Compound, Case, Method, Remark, ⁷⁵As nuclear quadrupole coupling constant [MHz]
GaAs (gallium monoarsenide), "H interstitial defect paired with the Ga vacancy, charge 0, spin 1, about Cs symmetry, nucleus: As with 3 Ga at 2.44 to 2.47 Å, 3.68 Å from the atom with the most spin", PBEsol on HSE06 geometries, "the ground state is unsure; not a gapped ground state in this method; rough, as it's sensitive to the k-mesh", 25.1